DFT results

compound  method  remark  n-type barrier height [eV]  p-type barrier height [eV]
TaGe2/GaSb (110) stack  r2SCAN with HSE06 band edges  this method failed a lab check: a barrier's change between two contacts on one III–V crystal; this method failed a lab check: a barrier's change between two nitrides or other such compounds on Si or Ge  0.363  0.174
cubic TmMg (110) on a cubic ZnS (110) substrate  r2SCAN+rVV10 with HSE06 band edges  this method failed a lab check: a barrier's change between two metals on one substrate; 4f levels left out  0.778  2.63